Calculated properties

PtPdTe3Se (P3m1), sheet, 1 layer
functional: r²SCAN+D3(BJ)
average nearest-neighbour interatomic distance: 2.646 Å
distance between the outermost atomic planes: 8.030 Å
cell parameter a: 3.950 Å

ZrB12 (Fm-3m), (001) surface, 7.4 Å film
functional: r²SCAN
average nearest-neighbour interatomic distance: 1.747 Å
film thickness (nucleus to nucleus): 6.088 Å
shortest interatomic contact: 1.648 Å